According to PBEsol on r2SCAN+rVV10 geometries, an unsupported (100) thin film of polar orthorhombic HfO2 (space group Pmn21) with a thickness of 8 metal-atom layers (indexed on a 3.4 × 5.1 × 3.8 Å cell, with 3 H2O taken up on each face per 39 Å² cell) (remark: not checked against measurements) has an energy with respect to the bulk monoclinic (P21/c) phase and isolated H2O at 0 K of 71.4 meV per cation and a ΔE_bulk of the parent phase relative to the m-phase (P21/c) of 115.1 meV per cation.
According to ωB97M-V/SMD//B3LYP-D4, the aqueous cleavage of the Si-Si bond of Si(OH)3-SiH(SiH3)2 (a cluster model of silicon) by HF (3 further explicit waters, etchant at 1 mol/L, associative path) (remark: this method missed its lab check) has a gas-phase electronic contribution to the activation free energy at 25 °C of 13.9 kJ/mol, a solvation part of ΔG_act (continuum model, T = 25 °C) of -18.7 kJ/mol, a zero-point energy contribution to the Gibbs free energy of activation at 25 °C of 11.9 kJ/mol, a thermal contribution to the activation enthalpy (excluding zero-point energy) at 25 °C of -2.3 kJ/mol and an entropic contribution (−TΔS‡) to the Gibbs free energy of activation at 25 °C of 56.2 kJ/mol.